{"compound": "MnP-type PdGe", "space_group": "Pnma", "method": "DFT (LDA)", "formation energy [eV per atom]": -0.52}
{"compound": "NaLi3H8N4", "space_group": "C2", "method": "DFT-PBEsol", "formation energy [eV per atom]": -0.51}
{"compound": "TaSnTe4", "space_group": "P2/m", "method": "PET-OMAD-S (machine-learned potential)", "remark": "doubtful: it includes the strain energy of another functional's geometry", "formation energy [eV per atom]": -0.21}
{"compound": "TaNbC", "space_group": "P3m1", "method": "DFT-PBE", "remark": "doubtful: it includes the strain energy of another functional's geometry", "formation energy [eV per atom]": -0.61}
{"compound": "Cr5NbC6", "space_group": "Pmmm", "method": "PET-OMat-S (machine-learned potential)", "formation energy [eV per atom]": 0.07}
{"compound": "InGaAsP", "space_group": "Pmn21", "method": "DFT-r2SCAN", "remark": "doubtful: it includes the strain energy of another functional's geometry", "formation energy [eV per atom]": -0.42}
{"compound": "chalcopyrite CdSnP2", "space_group": "I-42d", "measured": "formation enthalpy = -89.8 kJ/mol", "method": "RPBE", "formation energy [eV per atom]": -0.11}
{"compound": "Mo3WO8", "space_group": "P-6m2", "method": "PBE+D3(BJ)", "formation energy [eV per atom]": -1.90}
{"compound": "AlIn3Sb2Bi2", "space_group": "Fmm2", "method": "MACE-MPA-0 (machine-learned potential)", "remark": "doubtful: it includes the strain energy of another functional's geometry", "formation energy [eV per atom]": 0.05}
{"compound": "AlInO3", "space_group": "R3c", "method": "PBEsol+D3", "formation energy [eV per atom]": -2.38}
{"compound": "pyrochlore La2Ti2O7", "space_group": "Fd-3m", "method": "DFT-r2SCAN", "formation energy [eV per atom]": -3.64}
{"compound": "SnPtS2Se2", "space_group": "P2/m", "method": "r2SCAN+rVV10", "formation energy [eV per atom]": -0.53}